Computed values

With r2SCAN+rVV10 with HSE06 band edges, we obtain for hexagonal CdS(10-10) on a rhombohedral RbLaSe2(10-11) substrate a barrier height for holes going from CdS to RbLaSe2 of -0.37 eV and a barrier height for electrons going from RbLaSe2 to CdS of -1.05 eV. Calculations on the cubic BAs(100)/tetragonal Ba2SnO4(001) interface with r2SCAN+rVV10 yield an ideal work of separation of 1.25 J/m2, a shortest interfacial contact distance of 1.37 Å and an interface dipole of 3.96 eV.